Computed values

According to DFT-r2SCAN, InN$_4$PZn$_2$ (Pmn2$_1$) has an average on-site harmonic force constant for zinc of 164 N/m, an average on-site harmonic force constant for indium of 244 N/m, an average on-site harmonic force constant for phosphorus of 667 N/m and an average on-site harmonic force constant for nitrogen of 329 N/m.
At the DFT-r2SCAN level, Ca$_3$InP$_3$ (Pnma) shows an average on-site harmonic force constant for calcium of 74 N/m, an average on-site harmonic force constant for indium of 135 N/m and an average on-site harmonic force constant for phosphorus of 106 N/m.